| Crystal | Symmetry | System | Functional | max. displacement of host atoms [angstrom] |
|---|---|---|---|---|
| BaFeS2O8 | P-3 | neutral Cu_i defect, supercell size: 36 atoms | r²SCAN | 0.107 |
| Hf3Ta2S5Se5 | P3m1 | neutral Cu_i defect, supercell size: 45 atoms | r²SCAN+D3(BJ) | 0.075 |